Simulation summary

* L12 Al$_{3}$Lu, r2SCAN-optimized geometry: PBEsol ballistic conductance per unit area across the (001) plane 0.603 ×10¹⁵ S/m², ballistic conductance per unit area across the (110) plane 0.600 ×10¹⁵ S/m², ballistic conductance per unit area across the (111) plane 0.577 ×10¹⁵ S/m²
* a-InGaZnO$_{4}$ model prepared by cooling at 3 K/ps, Ga atom (bonded to 4 O; 3.52 Å from the defect) at an O vacancy holding two H (charge +2; as one H on metal and a hydroxyl; the missing O was bonded to 2 In and 1 Zn; nearest metals In at 2.1 Å, Zn at 2.1 Å, In at 2.2 Å, Ga at 2.9 Å and Zn at 3.4 Å): LAK on r2SCAN geometries (remark: such values missed their lab check; a learned potential made the glass) NQCC C_Q for Ga-71 18.9 MHz
* hexagonal GaN in P6$_{3}$mc, WZ structure, constant hydrostatic P = 8 GPa, tension ∥ [0001], other σ$_{ij}$ relaxed, σ and ε referenced to the hydrostatic state at P: r²SCAN volumetric strain at a tensile strain of 1% 0.6 %, volumetric strain at a tensile strain of 2.5% 1.4 %, volumetric strain at a tensile strain of 5% 3.0 %, volumetric strain at a tensile strain of 7.5% 4.7 %, volumetric strain at a tensile strain of 10% 6.6 %, volumetric strain at a tensile strain of 12.5% 8.6 %
* hydroxylated wurtzite ZnO(0001) slab carrying 5.6 bridging OH groups per square nanometer, band of the bend of OH bonded to three Zn (the higher in wavenumber of 2 such; 4 modes per cell) at the reacting site before the step O-H* + MoO2Cl2 → O-MoO2Cl* + HCl, lateral cell size 1.1 nm²: rev-vdW-DF2 (remark: such values missed their lab check in r2SCAN+rVV10; the slab has an unscreened polarization field) intensity-weighted mean harmonic frequency 582 cm-1
* a-SiN:H with 20 at.% H (Si$_{44}$N$_{62}$H$_{26}$ model), reaction Si-H + H2O → Si-OH + H2 of one molecule with one Si-H bond, r(Si–H) = 1.49 Å, one bond selected for low E$_{TS}$, attacked Si CN = 1 (H) + 3 (N), leaving H CN = 1 (Si): r2SCAN+rVV10 (remark: this method missed its lab check on reaction energies; the glass is a bond-switching model) energy change on reaction (starting from the free gas and the empty glass, by-product lost to the gas phase, negative if energetically favoured) -1.41 eV
* amorphous HfO$_{2}$ surface bearing 6.7 OH groups per nm², reaction O-H* + HfCp2Cl2 → O-Hf(C5H5)2Cl* + HCl (HfCp2Cl2 = dichlorobis(cyclopentadienyl)hafnium) at a full inhibitor layer of bis(dimethylamino)dimethylsilane (bound by SiMe2(NMe2)2 + H* → SiC4H12N* + C2H7N; 1.7 per nm²), supercell area 1.19 nm², p$_{gas}$ = 10 Pa: transition-state theory on ωB97M-V//r2SCAN+rVV10 (remark: not checked against measurements; from a constrained structure, not a true saddle; one patch of a glass that a learned potential made; with estimated vibrations) log10 of the net rate per site in s⁻¹ at 150 °C, for this reaction in the absence of competing ones -8.0, log10 of the net rate per site in s⁻¹ at 250 °C, for this reaction in the absence of competing ones -6.3, log10 of the net rate per site in s⁻¹ at 350 °C, for this reaction in the absence of competing ones -5.2
* monoclinic HfZrO$_{4}$ in Pc, C–N complex (CO–NO), polar orthorhombic phase, Hf and Zr in alternate (001) planes, charge -1, on the O site with 2 Hf at 2.12 to 2.24 Å and 2 Zr at 2.15 to 2.26 Å and the O site with 2 Zr at 2.04 to 2.16 Å and 1 Hf at 2.13 Å, atom: N with 1 C at 1.52 Å, 2 Hf at 2.07 to 2.88 Å and 2 Zr at 2.18 Å, part of the defect: r2SCAN ΔSCF (remark: such values missed their lab check) N 1s core-level shift with respect to N_O in the -1 charge state 1.31 eV, initial-state term of ΔE$_{B}$(N 1s) (reference: N on the O site, defect charge -1) 1.24 eV, final-state relaxation contribution to the N 1s BE shift (reference: N on the O sublattice at charge -1) 0.07 eV
* process HF + SiH(OH)$_{2}$(SiH$_{3}$) → SiHF(OH)$_{2}$ + SiH$_{4}$ in the aqueous phase, pure water as a continuum only, non-dissociated solutes at 1 mol/L: PBE0-D3(BJ)/SMD//B3LYP-D4 (remark: checked against only a few measurements; the continuum hydrates HF too weakly) Gibbs free energy of reaction at 25 °C -146.7 kJ/mol
* monoclinic CuAl in C2/m, Mg dopant on an Al site (MgAl), 2d Wyckoff site of Al, cell setting with β = 125°: RPBE + defect scattering theory (remark: not checked against measurements) Δρ$_{0}$,avg/c in the dilute limit 1.83 μΩ cm per at.%
* hydrogenated amorphous SiCN with 39 atomic percent hydrogen (simulated as Si$_{36}$N$_{22}$C$_{28}$H$_{54}$), one CO2 molecule: transition-state theory on r2SCAN on r2SCAN+rVV10 geometries (remark: not checked against measurements; the glass is a bond-switching model; may hold only below about 10^4 Pa; for the intact gas, which may also react with the glass; uncertain by an order of magnitude or more; a real film may be far more permeable; in some cells the top is approximate, as no saddle converged) log10 P (P in mol m⁻¹ s⁻¹ Pa⁻¹, dilute gas, 25 °C, median of 5 cells) -24.1
* β-Si$_{3}$N$_{4}$, Ta dopant on a Si site (TaSi), charge-state-specific ground-state geometry: HSE06 (remark: not checked against measurements) relaxation volume at charge +1, Fermi level at the top of the valence band 9.2 Å³, relaxation volume in charge state +1 with the Fermi level at the conduction band minimum 11.4 Å³, change in formation energy per unit tensile biaxial strain in the (001) plane for charge state +1 with the Fermi level at the valence band maximum -190 meV/%, dE_f/dε for uniaxial stress ∥ [100] (ε > 0 in tension, q = +1, E$_{F}$ = E$_{VBM}$, min. over orientations) -94 meV/%, max ∂E$_{form}$/∂ε for [100] uniaxial stress, tension positive, maximum taken over orientations, charge state q = +1, ε$_{F}$ = VBM -26 meV/%
* CClBrI → CClBr + I (gas phase): ωB97M-V//ωB97X-D3(BJ) (remark: not checked against measurements) dissociation energy at 0 K 1.57 eV
* hydroxylated monoclinic ZrO2(-111), with 4.5 bridging OH per nm², reaction C4H9S* + H2 → BuSH + H* at a full inhibitor layer of butanethiol (bound by BuSH + OH* → C4H9S* + H2O; 3.0 per nm²), 1.33 nm² cell, gas at 10 Pa: transition-state theory on optB88-vdW//r2SCAN+rVV10 (remark: r2SCAN+rVV10 missed its lab check on layers' densities and losses; a higher saddle may lie on the way; the reference surface relaxed to a lower form; the surface rearranged as it relaxed) activation energy of the reaction from the adsorbed state, from the local Arrhenius slope at 250 °C 0.81 eV, common logarithm of the forward reaction rate coefficient (per second, from the adsorbed state) at 250 °C 4.5, log10(k$_{rev}$/s⁻¹) at 250 °C 12.4, base-10 logarithm of the reactive sticking coefficient, 250 °C -16.4
* BaPtSb in P-6m2, r2SCAN structure: HSE06 + Boltzmann transport with a constant mean free path (remark: not checked against measurements; without dispersion, so weakly bound layers or chains may lie too far apart) three-axis average of the transverse orbital MR at a field-mean free path product of 100 T nm 0.14 %, three-axis average of the transverse orbital MR at a field-mean free path product of 1000 T nm 9.5 %, orbital magnetoresistance with field parallel to current (average of three axes, B times mean free path = 100 T nm) 0.052 %, orbital magnetoresistance with field parallel to current (average of three axes, B times mean free path = 1000 T nm) 1.6 %
* NbP in I41md, free-standing 1.25 nm diameter [110] nanowire, 36 atoms per repeat, as Nb18P18: PBEsol on rescaled r2SCAN geometries (remark: this method missed its lab check on elements' work functions; partly reconstructed from the ideal cut) Φ 4.22 eV
* MoSi2 in I4/mmm, Ag on Mo's site, rich limits set by the pure elements or spontaneous vacancies, ignoring other compounds: optB86b-vdW on r2SCAN geometries (remark: not checked against measurements; may not be converged with the cell's size) dissolution energy of Ag from bulk Ag (Mo-rich) 3.96 eV, dissolution energy of Ag from bulk Ag (Si-rich) 2.58 eV
* amorphous indium zinc oxide with an atomic In:Zn ratio of 1:5, Zn atom (neighbours O at 1.93, 1.93, 2.03 and 2.04 Å; nearest metal Zn at 2.82 Å; 4.08 Å from the defect) at an O vacancy holding two H (charge +1; as two H on metals; the missing O was bonded to 4 Zn; nearest metals Zn at 1.8 Å, Zn at 1.9 Å, Zn at 2.3 Å, Zn at 2.4 Å and Zn at 3.1 Å): r²SCAN (remark: a learned potential made the glass; the structure isn't a minimum in HSE06; this form is never the stable one in HSE06) s contribution to the local spin moment in the PAW sphere -0.002 electrons, p component of the local spin magnetization in the PAW sphere 0.003 electrons, on-site d spin population (PAW sphere) 0.014 electrons
* an isolated pair of neutral Sc and Ag atoms, lowest electronic state found, classical scattering by the repulsive part of the potential, by centre-of-mass energy: scalar-relativistic ωB97M-V (remark: not checked against measurements) elastic momentum-transfer cross section Q$_{m}$ at 100 eV 4.05 Å², elastic momentum-transfer cross section Q$_{m}$ at 300 eV 2.49 Å², elastic momentum-transfer cross section Q$_{m}$ at 1000 eV 1.37 Å², elastic momentum-transfer cross section Q$_{m}$ at 3000 eV 0.697 Å²
* monoclinic ZrO$_{2}$ of space group P21/c doped with Al (6.25% of cation sites) and Si (3.12% of cation sites), compensated by vacancies on 1.56% of O sites, zero pressure, one Zr$_{29}$Al$_{2}$SiO$_{63}$ SQS: r2SCAN+rVV10 (remark: not checked against measurements; the monoclinic phase is strongly distorted) bulk modulus (Voigt–Reuss–Hill average) 176 GPa, G$_{H}$ 81 GPa
* Al3Nb in I4/mmm, randomly placed Nb atoms on Al sites, D022 structure, 6.2 per 100 lattice sites, or 8% of the Al sites, atoms at rest, averaged over directions: r2SCAN + Kubo-Greenwood on PBEsol geometries (remark: not checked against measurements; the true value may be far higher, owing to localization; the host has few or slow carriers, so it may be off severalfold) residual resistivity ρ$_{0}$ 352 μΩ cm, ratio of residual resistivity ρ$_{0}$ to defect content 56 μΩ cm per % of sites
* loss of one H atom from adsorbed CHCHNH to the surface, forming CHCHN* and H*, on Si-terminated NiSi$_{2}$(111): harmonic transition-state theory on RPBE//rev-vdW-DF2 log10 of the forward rate coefficient in s⁻¹ at 200 °C -0.1, log10 of the forward rate coefficient in s⁻¹ at 300 °C 2.1, log10 of the forward rate coefficient in s⁻¹ at 400 °C 3.7, log₁₀(k_−1/s⁻¹), reverse step, per site with θ = 1 for each reacting adsorbate, T = 300 °C 7.7
* short-circuited NbN(111)/Pca2_1-HfO$_{2}$(001)/NbN(111) heterostructure with each electrode terminated by its N plane, 8 cation planes thick, rock-salt NbN strained to fit the film, abrupt single-domain model, polarization counted from cubic fluorite, at the interface that the polarization points toward: r2SCAN+rVV10 (remark: not checked against measurements; an electrode reconstructed; the film reconstructed here) 2D density of Hf(film)···Nb(electrode) close contacts 19.1 per nm², minimum distance between Hf in the film and Nb in the electrode 3.06 Å, average length of interfacial contacts between Hf atoms of the film and Nb atoms of the electrode 3.48 Å
* zinc-blende GeSi, I dopant on a Ge site (IGe): G0W0 from r2SCAN + r2SCAN relaxation energies (remark: a charge may not be stable; not converged with the cell's size; not checked against measurements) charge-state transition level (+/0) referenced to the VBM 0.94 eV, acceptor ionization energy (0/-) 1.12 eV
* near-interfacial V_O defect with one F atom added, a-HfO$_{2}$ on a-InGaZn$_{4}$O$_{7}$, 0.6 Å into the a-InGaZn$_{4}$O$_{7}$ from interface 1: HISS (remark: one site in one model; not checked against measurements) E$_{b}$(F) at constant q = +1 (vs. free F atom, E$_{b}$ > 0 means bound) 6.35 eV